formula & symmetry & system & functional & result \\
\hline
Ga$_2$Mg$_8$PbSn & I4/mmm, No. 139 & - & r2SCAN+D3(BJ) & formation energy from the elements -0.15 eV/atom \\
Ga6Te2Se3S & Cm & - & r2SCAN+D3(BJ) & formation energy from the elements -0.59 eV/atom \\
InSbSn & P6$_3$mc, No. 186 & Mg$_{\mathrm{In}}$, x_Mg = 25% & DFT-HSE06 & N(E) within ~0.4 eV of E$_F$ 0.304 states/eV per atom \\
C$_2$Fe$_7$In & Fm$\bar{3}$m, No. 225 & - & DFT-HSE06 & N(E) within ~0.4 eV of E$_F$ 0.363 states/eV per atom; spin polarisation of the electronic states near the Fermi level -49.24 %; maximum atom-resolved spin moment 3.252 μB \\